Simulation summary

rev-vdW-DF2 run on (101) surface of α-cristobalite SiO2 with 4.9 Q³ silanols/nm², band of the O-H stretch of hydrogen-bonded OH bonded to Si (one mode per cell) at the reacting site before the step Hf-O-H* + Zr(NMe2)4 → Hf-O-Zr(NMe2)3* + HNMe2 (earlier: HfCl4 binds at O-H and loses Cl as HCl, then H2O replaces the grafted group's Cl with OH, releasing HCl (three times)), slab model with a cell area of 1.6 nm² (remark: not checked against measurements) finished: infrared band strength per cell for out-of-plane polarisation = 240 km/mol
RPBE//rev-vdW-DF2 run on AlCl2* + CuI* → AlCl2I* + Cu* over Al/Cu-terminated η2-CuAl(001), axes labelled so that b < c < a (remark: this method puts whole depositions too far uphill) finished: ΔEr (each adsorbed species calculated separately) = 0.20 eV